PBEsol on r2SCAN+rVV10 geometries predicts that an m-ZrO₂ (001) slab in vacuum (P21/c, 6 cation layers) (2×1 cell, bare, doped with 2 Sm for Zr and 1 O vacancy per 54 Å² cell, dopants in the second cation layer) (remark: not checked against measurements; includes a lasting rearrangement of the host) has a solution energy of Sm taking up bixbyite Sm₂O₃ and giving off monoclinic ZrO₂ of -0.217 eV per Sm and a change in E_vac(dopant side) − E_vac(far side) due to doping of -0.47 eV.